With LDA, we obtain for Fe₂Co₂Ga intermetallic (R3̄m, no. 166) a density of states within about 0.2 eV of the Fermi level of 0.605 states/eV per atom, a spin polarisation near the Fermi level of -23.43 %, a shear modulus (Hill average) of 95.48 GPa, a Young's modulus (Hill average) of 251.6 GPa, an elastic constant C11 of 420.2 GPa and an elastic constant C12 of 163.2 GPa.

With LDA, we obtain for Hf₂ZrS₃Te₃ (P3m1, no. 156) a density of states within about 0.2 eV of the Fermi level of 0.266 states/eV per atom.

Calculations on NbPt3 (I4/mmm) (-1.2% biaxial strain in the (001) plane) with PBEsol (remark: doubtful: the average over energy may be far from the value at the Fermi level itself, and can even change the other way) yield a density of states within about 0.2 eV of the Fermi level of 0.517 states/eV per atom.

With PBEsol, we obtain for the yttrium germanide Y₃Ge₇ (Cmmm, no. 65) a density of states within about 0.2 eV of the Fermi level of 0.366 states/eV per atom.

Calculations on NbSi₂O₆ (P3̄1m, no. 162) (in the unit cell of NbGe₂O₆) with WC yield a density of states within about 0.2 eV of the Fermi level of 0.620 states/eV per atom.

With MS2, we obtain for zirconium monotelluride (F4̄3m, no. 216) a density of states within about 0.2 eV of the Fermi level of 1.788 states/eV per atom and a mean Fermi velocity of 2.364 10⁵ m/s.

With TM, we obtain for AuZn₂Ag intermetallic (P4/mmm, no. 123) a density of states within about 0.2 eV of the Fermi level of 0.240 states/eV per atom and a mean Fermi velocity of 13.53 10⁵ m/s.

With PBEsol, we obtain for Ti₄CrPt₃ intermetallic (P4/mmm, no. 123) a density of states within about 0.2 eV of the Fermi level of 1.039 states/eV per atom.

With LDA (VWN), we obtain for aluminum (P6/mmm, no. 191) a density of states within about 0.2 eV of the Fermi level of 0.508 states/eV per atom.

With PBEsol+D3, we obtain for Cu₇Ag intermetallic (P6̄m2, no. 187) ((101̄0) in-plane biaxial strain of -0.75%) a density of states within about 0.2 eV of the Fermi level of 0.322 states/eV per atom.

Calculations on AgTeS2 (Pmn21) (+2% biaxial strain in the (010) plane, other dimensions held) with HSE06 yield a density of states within about 0.2 eV of the Fermi level of 0.122 states/eV per atom, an energy relative to the unstrained cell of 2.946 meV/atom and a mean in-plane stress, positive in tension of 0.878 GPa.

Calculations on the cadmium mercury oxide Cd₄HgO₅ (C2/m, no. 12) with MVS yield a density of states within about 0.2 eV of the Fermi level of 0.197 states/eV per atom.

With r2SCAN+D3(BJ), we obtain for distrontium cuprate (Immm, no. 71) ((100) in-plane biaxial strain of +3%) a density of states within about 0.2 eV of the Fermi level of 0.122 states/eV per atom.

Calculations on the zirconium chromium antimonide Zr₆CrSb₂ (P6̄2m, no. 189) (under uniaxial strain of -1% in the [11̄00] direction) with LDA yield a density of states within about 0.2 eV of the Fermi level of 0.920 states/eV per atom.

Calculations on In3Ag2Co2Sb3 (P3m1) (-3.6% uniaxial strain along [1-100], other dimensions held) with MS-PBEl yield a density of states within about 0.2 eV of the Fermi level of 0.481 states/eV per atom.

With r2SCAN, we obtain for anti-CdCl2-type diyttrium carbide (+2.25% shear, axes [112̄0] and [0001]) a density of states within about 0.2 eV of the Fermi level of 0.759 states/eV per atom, a mean Fermi velocity of 2.256 10⁵ m/s, an energy relative to the unstrained cell of 0.558 meV/atom and a shear stress of 0.340 GPa.

With HSE12s, we obtain for epsilon-Fe2N-type ditungsten carbide (uniaxially strained by +1.6% along [0001], zero transverse strain) a density of states within about 0.2 eV of the Fermi level of 0.493 states/eV per atom.

Calculations on strontium plumbate (Pm3̄m, no. 221) with HSE06 yield a density of states within about 0.2 eV of the Fermi level of 0.062 states/eV per atom, a shear modulus (Hill average) of 71.14 GPa, a Young's modulus (Hill average) of 181.4 GPa, an elastic constant C11 of 261.8 GPa, an elastic constant C12 of 70.50 GPa and an elastic constant C44 of 58.27 GPa.

With r2SCAN, we obtain for LaCoGe (P4/nmm) (-2.25% biaxial strain in the (001) plane) (remark: doubtful: it relaxed to a cell whose proportions differ from the given one's by over 8%) a density of states within about 0.2 eV of the Fermi level of 0.814 states/eV per atom, a spin polarisation near the Fermi level of -21.48 %, a largest spin moment on one atom of 1.058 μB, an energy relative to the unstrained cell of 5.169 meV/atom and a mean in-plane stress, positive in tension of -0.771 GPa.

Calculations on CsMg2Cu2As3 (Pmmm) (at 1.5 GPa) with HSE06 yield a density of states within about 0.2 eV of the Fermi level of 0.287 states/eV per atom.

With PBEsol, we obtain for Ag₆CdGa intermetallic (P4/mmm, no. 123) a density of states within about 0.2 eV of the Fermi level of 0.313 states/eV per atom.

With LDA, we obtain for Li₇Al₃ intermetallic (C2/m, no. 12) (remark: doubtful) a density of states within about 0.2 eV of the Fermi level of 0.280 states/eV per atom.

With HSE06+D3(BJ), we obtain for the manganese iron selenide MnFeSe₂ (P4̄m2, no. 115) (uniaxially strained by +3% along [001], zero transverse strain) a density of states within about 0.2 eV of the Fermi level of 0.224 states/eV per atom, a spin polarisation near the Fermi level of 91.63 % and a largest spin moment on one atom of 3.977 μB.

Calculations on Hf6Sn2As (P-62m) with r2SCAN yield a density of states within about 0.2 eV of the Fermi level of 0.368 states/eV per atom.

Calculations on NiNb₂S₄Se₂ (C2/m, no. 12) (+3.6% shear, axes [001] and [010]) with LDA yield a density of states within about 0.2 eV of the Fermi level of 0.195 states/eV per atom.

With r2SCAN+rVV10, we obtain for the lutetium molybdenum nitride LuMoN₂ (R3̄m, no. 166) (in the unit cell of ScMoN₂) a density of states within about 0.2 eV of the Fermi level of 0.330 states/eV per atom and a mean Fermi velocity of 5.283 10⁵ m/s.

Calculations on the manganese rhodium cobalt silicide MnRhCoSi (F4̄3m, no. 216) ((001) in-plane biaxial strain of -2%) with r2SCAN yield a density of states within about 0.2 eV of the Fermi level of 0.236 states/eV per atom, a mean Fermi velocity of 6.663 10⁵ m/s, a spin polarisation near the Fermi level of 95.58 %, a largest spin moment on one atom of 3.512 μB, an orbital moment of the most magnetic element of 0.016 μB and an energy relative to the unstrained cell of 9.045 meV/atom.

With LDA, we obtain for Zn₃GeO (Pm3̄m, no. 221) a density of states within about 0.2 eV of the Fermi level of 0.283 states/eV per atom, an elastic constant C11 of 145.8 GPa, an elastic constant C12 of 97.55 GPa and an elastic constant C44 of -9.46 GPa.

With r2SCAN, we obtain for Ni₂CuSn intermetallic (Fm3̄m, no. 225) ((111) in-plane biaxial strain of -3%) a density of states within about 0.2 eV of the Fermi level of 0.494 states/eV per atom, a mean Fermi velocity of 6.629 10⁵ m/s, an energy relative to the unstrained cell of 24.75 meV/atom and a mean in-plane stress, positive in tension of -10.40 GPa.

Calculations on CoPd₂CuSn₄ intermetallic (P3m1, no. 156) with PBEsol yield a density of states within about 0.2 eV of the Fermi level of 0.561 states/eV per atom.

With HSE06, we obtain for MgPd5Cd2 (I4/mmm) (on the lattice of MgPd5Zn2) a density of states within about 0.2 eV of the Fermi level of 0.145 states/eV per atom.

Calculations on a two-dimensional crystal of tungsten molybdenum rhenium sulfide WMo₂ReS₈ with r2SCAN+rVV10 yield a density of states within about 0.2 eV of the Fermi level of 0.276 states/eV per atom.